Calculated properties

crystal, space group, case, lab value, method, remark, result
TiSi2O5, P-1, -, -, r²SCAN, -, density ρ 3.06 g/cm3; energy relative to competing phases 69 meV/atom; cohesive energy of the solid 6.44 eV/atom
Fe2CuGe, P-3m1, -, -, r²SCAN, -, V/N 12.6 Å^3/atom
BaSrGa2Se5, Pca21, -, -, r²SCAN, -, density ρ 4.97 g/cm3; energy relative to competing phases 28 meV/atom; cohesive energy of the solid 3.96 eV/atom
MgMn3O4, P-43m, -, -, HSE06, -, calculated minimum direct energy gap 2.33 eV
Ti3W6Co, P4/mmm, (110) surface, -, r²SCAN, -, work function 4.73 eV
Co2GeO5, C2/c, -, -, r²SCAN+U, -, formation energy -1.43 eV/atom
V2Mn6Ru16CuAl6Si, Fm-3m, -, -, r²SCAN, -, V/N 13.1 Å^3/atom
MgW2CoP4, Pnnm, -, -, r²SCAN+rVV10, -, V/N 15.0 Å^3/atom
Cr2FeP3, P21/c, (102) surface, -, r²SCAN, -, E_surf 1.75 J m-2
BiSbF, C2/m, -, -, r²SCAN+rVV10, -, formation energy -1.16 eV/atom
LiCuMn2O4, C2/m, -, -, r²SCAN+U, -, calculated band gap Eg 1.10 eV
CrSi2O5, C2/m, -, -, r²SCAN+U, -, formation energy -2.77 eV/atom
LiGaS2, I-42d, (332) surface plane, -, r²SCAN, -, E_surf 0.49 J m-2
Ag3PdGaO4, P21/m, -, -, r²SCAN, the magnetic order is undecided, total magnetic moment per atom 0.01 Bohr magnetons per atom
Ba3SrO3, P4/nmm, -, -, r²SCAN, the magnetic order is undecided, maximum atomic magnetic moment μ_max 0.07 μB; magnetization 0.01 T; magnitude of the spin polarization at the Fermi level 0.00 %
TiO2, C2/c, -, "TiO2 (rutile, P42/mnm): formation enthalpy -944 kJ/mol (298 K)", SCAN, -, formation energy -3.24 eV/atom
MnZrSe3, P21/m, -, -, r²SCAN+rVV10, -, V/N 23.4 Å^3/atom
Zr3OsB4, Pmmm, -, -, r²SCAN, -, compression modulus 236 GPa
Bi4As2Te3, P-3m1, -, -, r²SCAN+D4, -, total magnetic moment per atom 0.00 Bohr magnetons per atom
Mn4Fe, I4/m, transition: Néel, -, r²SCAN linear response, -, Weiss temperature from linear-response exchange parameters -2519 K
LaHf4Mo2, Cmmm, -, -, r²SCAN, -, formation energy 0.00 eV/atom
MgSc3GeN5, R3m, -, -, r²SCAN, -, density ρ 4.37 g/cm3; energy relative to competing phases 205 meV/atom; cohesive energy of the solid 5.56 eV/atom
Mo5N4, P3m1, -, -, r²SCAN, -, total magnetic moment per atom 0.00 Bohr magnetons per atom
Fr2InCmCl6, Fm-3m, compare: mixture, -, PBEsol against the same mixture relaxed again, -, ΔE vs. competing-phase mixture (PBEsol) 30 meV/atom